| crystal | system | method | remark | result |
|---|---|---|---|---|
| amorphous HfO2 with 6.7×10¹⁴ OH/cm² | reaction [C5H7O2]* + HfCp(NMe2)3 → NMe2* + [C5H7O2]Hf(C5H5)(NMe2)2* (HfCp(NMe2)3 = (cyclopentadienyl)tris(dimethylamido)hafnium) at a full inhibitor layer of acetylacetone (enol) (bound by Hacac + OH* → C5H7O2* + H2O; 3.3 per nm²), 1.19 nm² slab cell, gas phase at 10 Pa | transition-state theory on r2SCAN+rVV10 | not checked against measurements; a higher saddle may lie on the way; from a constrained structure, not a true saddle; one patch of a glass that a learned potential made; with estimated vibrations | Arrhenius parameter Ea for the rate constant from the adsorbed state at 250 °C 2.17 eV; log10 of the first-order pre-exponential factor for reaction of the adsorbed species in s⁻¹ at 250 °C 8.1; log10 of the rate constant from the adsorbed state in s⁻¹ at 250 °C -12.8; base-10 logarithm of the reverse rate coefficient in s⁻¹ at 250 °C 3.0; log10 of the forward rate per site in s⁻¹ at 250 °C, ignoring the reverse reaction -21.8 |
| zinc blende SiGe | B–Sb defect pair (BSi–SbSi), ordered phase of the alloy, minimum-energy defect configuration at each q | HSE06 | not checked against measurements | formation energy relative to the unstrained crystal at -1.5% hydrostatic volume strain, defect charge 0 -40 meV; formation energy relative to the unstrained crystal at +1.5% hydrostatic volume strain, defect charge 0 38 meV; ΔEf at -2% biaxial strain in the (001) plane, lowest-energy defect orientation, q = 0 -76 meV; ΔEf at +2% biaxial strain in the (001) plane, lowest-energy defect orientation, q = 0 55 meV; change in defect formation energy at -1% strain under uniaxial stress along [110] for charge state 0, most favorable orientation -19 meV; change in defect formation energy at +1% strain under uniaxial stress along [110] for charge state 0, most favorable orientation 10 meV |
| isolated cobalt adatom on the (111) surface of copper subjected to 1.5% tensile biaxial strain | - | transition-state theory on PBEsol with r2SCAN+rVV10's prefactor | not checked against measurements; only a scale, as the barrier is under 3 kT | single-path hopping rate in the most favourable direction at 25 °C 2.5e+11 s⁻¹; single-path hopping rate in the most favourable direction at 100 °C 3.9e+11 s⁻¹; single-path hopping rate in the most favourable direction at 250 °C 6.3e+11 s⁻¹; single-path hopping rate in the most favourable direction at 400 °C 8.3e+11 s⁻¹ |
| Si(100)-(2×1) with Cl-Si-Si-Cl surface dimers (one Cl per dimer atom) | reaction Cl* + Si2H6 → SiH3* + SiH3Cl, 1.18 nm² supercell | ωB97M-V//r2SCAN+rVV10 | r2SCAN+rVV10 missed its lab check on barriers; a higher saddle may lie on the way; a lower, reacted state exists; the saddle covers only part of the step | ΔE‡ (from the adsorbed state) 2.38 eV |
| a 2-atom Cu cluster on TiN(111), with a full layer of O in the places of the next N, and H on one O in three | lowest form found, unreacted with the surface | r2SCAN+rVV10 | this method missed its lab check; the intact adatom is only metastable; an idealized termination | binding energy per atom relative to isolated adatoms (positive = bound) 0.72 eV; energy to remove one atom from the cluster as an isolated adatom 1.43 eV |
| bond scission of adsorbed CH3CH2O that gives CH3CHO* and H* on ruthenium (0001) | - | harmonic transition-state theory on rev-vdW-DF2 | this method missed its lab check on barriers | log10 k_fwd (s⁻¹) at 200 °C 6.4; log10 k_fwd (s⁻¹) at 300 °C 7.6; log10 k_fwd (s⁻¹) at 400 °C 8.3; 300 °C reverse rate constant per site at unit coverages, log10(k/s⁻¹) 6.8 |
| CH3C(CH2)(CH3)N* on the N-terminated ε-TaN(10-11) surface | - | r2SCAN+rVV10//rev-vdW-DF2 | the same calculation in rev-vdW-DF2 missed its lab check | reaction energy to form it from the gases CH4, NH3 and H2 1.26 eV |
| the second transition state in the aqueous oxidation of the Si-H bond of Si(SiH3)2F-H (a cluster model of silicon) by peracetic acid | 3 further explicit waters, etchant at 1 mol/L, multistep oxidation; at this point: H-O forms, Si-H breaks, O-O breaks and H transfer | B3LYP-D4/C-PCM | - | Si–H distance to the leaving group 1.591 angstrom; absolute value of the imaginary frequency 563 cm^-1 |